* zincblende gallium(III) phosphide, complex formed by Zn replacing Ga and interstitial H, charge -1, spin 1/2, about Cs symmetry, nucleus: P with 4 Ga at 2.36 to 2.38 Å, 2.38 Å from the atom with the most spin, mean of 2 alike: r2SCAN on HSE06 geometries (remark: this charge is never the stable one; the isotropic part lacks core polarization) isotropic component of the phosphorus-31 hyperfine tensor 68.8 MHz, dipolar ³¹P hyperfine coupling T (A∥ = A_iso + 2T) 9.21 MHz
* zincblende indium(III) phosphide, complex formed by antisite P on the In sublattice and an In vacancy, charge 0, spin 1/2, about Cs symmetry, nucleus: P with 3 In at 2.55 to 2.56 Å, with the most spin: r2SCAN on HSE06 geometries (remark: a lower, rearranged state exists; the isotropic part lacks core polarization) isotropic component of the phosphorus-31 hyperfine tensor 375 MHz, dipolar ³¹P hyperfine coupling T (A∥ = A_iso + 2T) 224 MHz